Computed values

compound & space group & system & method & remark & result & experiment \\
\hline
cubic SrF₂ & - & - & DFT (r2SCAN) & doubtful: two programs disagree under PBEsol & lattice thermal conductivity (κxx + κyy + κzz)/3 at room temperature 10.71 W/(m K); average lattice thermal conductivity of the isotopically pure crystal at room temperature 10.73 W/(m K) & thermal conductivity 8.3 W/(m K) (cubic, single crystal, 300 K) \\
SrIn2O4 & Pnma & -3% biaxial strain in the (010) plane, other dimensions held & hybrid DFT (HSE06) & - & calculated band gap 3.83 eV & unstrained SrIn2O4 (tunnel structure, Pnma): band gap 3.6 eV \\
Mg₂KInS₄ & I-42m & cell parameters taken from Mg₂AgInS₄ & DFT (PBEsol) & - & calculated band gap 2.67 eV & - \\
HfNb₄ & C2/m & - & DFT (PBEsol) & - & lowest optical phonon frequency at Γ (imaginary shown as negative) 60.36 cm-1 & - \\